DFT results

r2SCAN gives a 2D slab of SnS an ionization potential of 4.99 eV.
HSE06@PBE predicts that a 2D slab of BN has an ionization potential of 6.62 eV.
r2SCAN gives a 2D slab of CoF₂ an ionization potential of 6.62 eV.
r2SCAN gives a sheet of Ti4SeS7 (+0.75% uniaxial strain along a shortest lattice vector) (remark: doubtful: the cells may differ in a second way, such as a distortion that only some of them made, so their differences needn't come from the stated change) an ionization potential of 5.79 eV.